[DFT-r2SCAN] BaMgAg (I4/mmm), (100) surface, 4.7 Å film: density of states within about 0.2 eV of the Fermi level = 0.709 states/eV per atom